Calculated properties

| Compound | Case | Functional | Remark | Segregation energy from a substitutional site in bulk HfO2 (negative if bound) [eV] |
|---|---|---|---|---|
| Si on the Hf sublattice at the (101) twin boundary of monoclinic HfO$_{2}$ | substitutional on Hf, 3.3 Å off the boundary plane, supercell charge 0, area per solute 0.82 nm² | r2SCAN | not checked against measurements; the solute relaxes over 1 Å off that site | -0.15 |